compound	case	method	remark	ΔΔE_TS (covered − clean, each vs. gas phase) [eV]
CH3CH(CH3)OH* dissociation to CH3CH(CH2)OH* and H* on the Ru(0001) surface at a Cp precoverage of 1.9 nm⁻²	1.59 nm² cell	r2SCAN+rVV10//rev-vdW-DF2	the same calculation in rev-vdW-DF2 missed its lab check on clean surfaces' barriers; the clean surface's cell may differ in width	0.32